Computed values

## AgAlS2 (space group R3m)
HSE06 results
lattice parameter a: 3.519 Å
c: 20.65 Å
mass density: 4.475 g cm⁻³
average distance from each atom to its closest neighbor: 2.409 Å
lab value: AgAlS2 (chalcopyrite, I-42d): density 3.94 g/cm³

## thoreaulite (Ta₂SnO₆), uniaxial strain ∥ [010]: -2%
HSE06 results
lattice parameter a: 17.39 Å
b-axis lattice constant: 4.769 Å
c: 5.611 Å
mass density: 8.239 g cm⁻³
average distance from each atom to its closest neighbor: 1.928 Å
d_min(Ta–first shell): 1.866 Å